potassium phosphide (K3P) (space group P6_3/mmc) (same cell size and shape as K3As) was studied in LDA, where its Voigt–Reuss–Hill shear modulus equals 6.30 GPa, its Young's modulus (Voigt–Reuss–Hill average) equals 16.40 GPa, its second-order elastic constant C11 equals 23.44 GPa, its second-order elastic constant C12 equals 13.90 GPa and its second-order elastic constant C13 equals 4.09 GPa. bismuth trifluoride (BiF3) (space group Pm-3m) was studied in PET-OMAD-S (machine-learned potential), where its Voigt–Reuss–Hill shear modulus equals 22.30 GPa, its Young's modulus (Voigt–Reuss–Hill average) equals 60.01 GPa, its second-order elastic constant C11 equals 170.1 GPa, its second-order elastic constant C12 equals 12.18 GPa, its second-order elastic constant C44 equals 5.95 GPa and its Poisson's ratio (Hill) equals 0.346. Sc2 Se2 Te1 (space group R3m) was studied in LDA, where its Voigt–Reuss–Hill shear modulus equals 23.76 GPa, its Young's modulus (Voigt–Reuss–Hill average) equals 58.54 GPa, its second-order elastic constant C11 equals 96.22 GPa, its second-order elastic constant C12 equals 21.21 GPa, its second-order elastic constant C13 equals 13.88 GPa and its second-order elastic constant C33 equals 52.81 GPa. Within GFN1-xTB (tight binding), C1 Ge1 Si4 (space group Imm2) is found to have a Voigt–Reuss–Hill shear modulus of 55.13 GPa and a Young's modulus (Voigt–Reuss–Hill average) of 141.8 GPa. cesium lead iodide (CsPbI3) (space group Pm-3m) (same cell size and shape as CsPbBr3) was studied in LDA, where its Voigt–Reuss–Hill shear modulus equals 14.12 GPa, its Young's modulus (Voigt–Reuss–Hill average) equals 38.43 GPa, its second-order elastic constant C11 equals 110.9 GPa, its second-order elastic constant C12 equals 13.79 GPa, its second-order elastic constant C44 equals 4.04 GPa and its Poisson's ratio (Hill) equals 0.361. Within PBE, TiSiC2 (space group P63mc) is found to have a Voigt–Reuss–Hill shear modulus of 75.55 GPa, a Young's modulus (Voigt–Reuss–Hill average) of 198.8 GPa, a second-order elastic constant C11 of 332.8 GPa, a second-order elastic constant C12 of 110.3 GPa and a second-order elastic constant C13 of 94.50 GPa. Ge3 Mn1 Te4 (space group Cmmm) was studied in MACE-MPA-0 (machine-learned potential), where its Voigt–Reuss–Hill shear modulus equals 28.89 GPa and its Young's modulus (Voigt–Reuss–Hill average) equals 72.86 GPa. Within PET-OMAD-S+D3(BJ) (machine-learned potential), Cd1 Mg2 S4 Zn1 (space group P3m1) is found to have a Voigt–Reuss–Hill shear modulus of 18.20 GPa, a Young's modulus (Voigt–Reuss–Hill average) of 49.91 GPa, a second-order elastic constant C11 of 90.02 GPa, a second-order elastic constant C12 of 54.39 GPa, a second-order elastic constant C13 of 47.12 GPa and a second-order elastic constant C33 of 105.9 GPa.